Calculations on a Fe_Ga center in ZnGaInO4 (P2/m, monoclinic) (Ga and Zn ordered in rows, charge +1, spin 2, about Cs symmetry, nucleus: Ga with 4 O at 1.87 to 1.91 Å, 3.1 Å from the atom with the most spin) with HSE06 hybrid DFT (remark: the isotropic part lacks core polarization) yield a ⁶⁹Ga isotropic hyperfine coupling of 7.82 MHz and an anisotropic part (A∥ − a_iso)/2 of the ⁶⁹Ga hyperfine interaction of 0.95 MHz.